Calculated properties

With RPBE//r2SCAN+rVV10, we obtain for the reaction Hf(HCOO)* + 3 F* → Hf vacancy + HfF3(HCOO)(g) at a top Hf atom (originally bonded to 6 F; already out on the surface, 6.3 Å from its lattice site) on F-terminated m-HfO2(-111) (18.3 F nm⁻²) (1.31 nm² supercell with the surface rebuilt) (remark: not checked against measurements; includes a rearrangement of the surface; the surface has many rebuilt forms, and lower ones may exist; the surface is metastable, as it has a lower form) an energy to desorb the etch product of -0.15 eV.